Calculated properties

N$_{2}$ScTa (P6$_{3}$/mmc, no. 194), B interstitial
functional: DFT-r2SCAN
binding energy (BE) of one additional B atom: -6.05 eV
excess volume of the cell with one added B atom over the pristine cell: 13.6 Å3
net spin moment change of the simulation cell after inserting one boron atom: 0.00 μ_B

WC-type NbN (P-6m2), interstitial B
functional: DFT-r2SCAN
binding energy (BE) of one additional B atom: -4.06 eV
excess volume of the cell with one added B atom over the pristine cell: 5.8 Å3
net spin moment change of the simulation cell after inserting one boron atom: 0.00 μ_B

Pr$_{4}$Sn$_{15}$Sr (P4/mmm, no. 123), B interstitial
functional: DFT-r2SCAN
remark: 4f moments left out
binding energy (BE) of one additional B atom: -1.78 eV
excess volume of the cell with one added B atom over the pristine cell: 12.0 Å3
net spin moment change of the simulation cell after inserting one boron atom: 0.00 μ_B

NTi$_{4}$Zr (C2/c, no. 15), B interstitial
functional: DFT-r2SCAN
binding energy (BE) of one additional B atom: 0.58 eV
excess volume of the cell with one added B atom over the pristine cell: 7.7 Å3
net spin moment change of the simulation cell after inserting one boron atom: 0.00 μ_B

Co28Al (I-43m), interstitial B
functional: DFT-r2SCAN
binding energy (BE) of one additional B atom: -0.26 eV
excess volume of the cell with one added B atom over the pristine cell: 6.0 Å3
net spin moment change of the simulation cell after inserting one boron atom: -1.29 μ_B

Ge$_{4}$Ir (P3$_{1}$21, no. 152), B interstitial
functional: DFT-r2SCAN
binding energy (BE) of one additional B atom: -1.82 eV
excess volume of the cell with one added B atom over the pristine cell: 3.2 Å3
net spin moment change of the simulation cell after inserting one boron atom: 0.00 μ_B

TiVC (I-42d), interstitial B
functional: DFT-r2SCAN
binding energy (BE) of one additional B atom: 0.35 eV
excess volume of the cell with one added B atom over the pristine cell: 3.2 Å3
net spin moment change of the simulation cell after inserting one boron atom: 0.00 μ_B

Hf$_{3}$MgN (Cmcm, no. 63), B interstitial
functional: DFT-r2SCAN
binding energy (BE) of one additional B atom: -0.11 eV
excess volume of the cell with one added B atom over the pristine cell: 7.2 Å3
net spin moment change of the simulation cell after inserting one boron atom: 0.00 μ_B

hcp Fe (P6$_{3}$/mmc, no. 194), B interstitial
functional: DFT-r2SCAN
binding energy (BE) of one additional B atom: 0.91 eV
excess volume of the cell with one added B atom over the pristine cell: 6.1 Å3
net spin moment change of the simulation cell after inserting one boron atom: -1.66 μ_B

InNi$_{4}$Zr (F-43m, no. 216), B interstitial
functional: DFT-r2SCAN
binding energy (BE) of one additional B atom: -1.32 eV
excess volume of the cell with one added B atom over the pristine cell: 10.6 Å3
net spin moment change of the simulation cell after inserting one boron atom: 1.36 μ_B

N$_{4}$Ta$_{2}$Y (Cmcm, no. 63), B interstitial
functional: DFT-r2SCAN
binding energy (BE) of one additional B atom: -1.04 eV
excess volume of the cell with one added B atom over the pristine cell: 5.1 Å3
net spin moment change of the simulation cell after inserting one boron atom: 0.00 μ_B

BaGdO$_{2}$ (R-3m, no. 166), B interstitial
functional: DFT-r2SCAN
binding energy (BE) of one additional B atom: -2.82 eV
excess volume of the cell with one added B atom over the pristine cell: 22.0 Å3
net spin moment change of the simulation cell after inserting one boron atom: 0.39 μ_B

MnFeCo6 (Amm2), interstitial B
functional: DFT-r2SCAN
binding energy (BE) of one additional B atom: -1.18 eV
excess volume of the cell with one added B atom over the pristine cell: 8.3 Å3
net spin moment change of the simulation cell after inserting one boron atom: -0.97 μ_B

Zn4TeSe3 (R3m), interstitial B
functional: r2SCAN+rVV10
remark: with the framework broken
binding energy (BE) of one additional B atom: -4.14 eV

Hf$_{3}$N$_{2}$Sc (P-3m1, no. 164), B interstitial
functional: DFT-r2SCAN
binding energy (BE) of one additional B atom: 1.31 eV
excess volume of the cell with one added B atom over the pristine cell: 4.4 Å3
net spin moment change of the simulation cell after inserting one boron atom: 0.86 μ_B

CaNiO$_{9}$P$_{2}$V (Pnma, no. 62), B interstitial
functional: r2SCAN+U
remark: with the framework broken
binding energy (BE) of one additional B atom: 0.23 eV

GeSi3 (P-4m2), interstitial B
functional: DFT-r2SCAN
binding energy (BE) of one additional B atom: -3.76 eV
excess volume of the cell with one added B atom over the pristine cell: 12.8 Å3
net spin moment change of the simulation cell after inserting one boron atom: 0.67 μ_B

alpha-N$_{4}$Si$_{3}$, B interstitial
functional: DFT-r2SCAN
remark: with the framework broken
binding energy (BE) of one additional B atom: -5.64 eV

Ir$_{2}$La$_{2}$Si (C2/c, no. 15), B interstitial
functional: DFT-r2SCAN
binding energy (BE) of one additional B atom: 0.18 eV
excess volume of the cell with one added B atom over the pristine cell: 22.7 Å3
net spin moment change of the simulation cell after inserting one boron atom: 0.00 μ_B